DFT results

When Mo₄VGeSi₂ (I4/mcm) is calculated with DFT (PBEsol), the ΔHf is -0.42 eV per atom.
When a neutral Hf vacancy (site 2 of 2) in Zr₄Hf₃N₇ (C2/m) (42-site supercell, all Δμ = 0 relative to the elemental phases) is calculated with r2SCAN+SOC (remark: doubtful: it includes the strain energy of another functional's geometry), the defect formation enthalpy ΔHf is 2.48 eV.
When Mo₂Ti₃WC₆ (C2/m) is calculated with HSE06 hybrid DFT (remark: doubtful: it includes the strain energy of another functional's geometry), the ΔHf is -0.53 eV per atom.
When neutral interstitial O in Ga₅N₂As₃ (C2) (calculated in a cell of 30 atoms) is calculated with r2SCAN meta-GGA, the greatest distance moved by any host atom is 0.401 Å.